Calculated properties

At the r2SCAN-D4//rev-vdW-DF2 level, gaseous Yb2(C5H5)4(NH2)2 in the saturated vapor over solid Yb2(C5H5)4(NH2)2 (molecular crystal, space group I222) (remark: the same calculation in rev-vdW-DF2 missed its lab check on differences between like compounds; melting and decomposition are ignored; this method overstates metal-organics' vapor pressures, on average over tenfold) shows a mole fraction in the saturated vapor at a total pressure of 1 Torr of 1.